[HSE06 hybrid DFT] cubic MgO (magnesium oxide) (Fm-3m), (Li(Mg)–N(O)) defect complex, ground-state configuration in each charge state (remark: the supercell may bias an open shell's anisotropy; not checked against measurements): change in defect formation energy at -1.5% volumetric strain under hydrostatic deformation, charge state 0 = 41 meV, change in defect formation energy at +1.5% volumetric strain under hydrostatic deformation, charge state 0 = -44 meV, ΔE_f at -2% biaxial strain in the (001) plane, lowest-energy defect orientation, q = 0 = 48 meV, ΔE_f at +2% biaxial strain in the (001) plane, lowest-energy defect orientation, q = 0 = -100 meV, formation enthalpy change of the defect in charge state 0 with uniaxial loading along [110] to -1% strain, preferred orientation = -15 meV, formation enthalpy change of the defect in charge state 0 with uniaxial loading along [110] to +1% strain, preferred orientation = -58 meV
[HSE06 hybrid DFT] wurtzite GaN (P63mc), Li on Ga's site next to P on N's site, charge -1, spin 1/2, about C3v symmetry, nucleus: P with 3 Ga at 2.24 Å and 1 Li at 2.37 Å, part of the defect and with the most spin: net spin within the atom's Voronoi cell = 0.517 electrons, s contribution to the site's PAW-sphere spin magnetisation = 0.033 electrons, p-projected spin magnetization within the atom's PAW sphere = 0.308 electrons, d-orbital spin population in the atom's PAW sphere = -0.002 electrons
[HSE06 on r2SCAN geometries] excess Ir atom in non-crystalline ZrSiO4, charge state q = 0, arithmetic mean over cells (remark: not checked against measurements; a learned potential made the glass; a lower path may be missing): diffusion barrier for 10 Å of travel starting at the global-minimum site = 2.25 eV
[binary-encounter-Bethe (BEB) theory on G0W0 levels//ωB97X-D3(BJ)] gaseous SnCpMe3, name: (cyclopentadienyl)trimethyltin (remark: this method missed its lab check): peak value of the total electron ionisation cross-section Q_ion = 26.8 Å²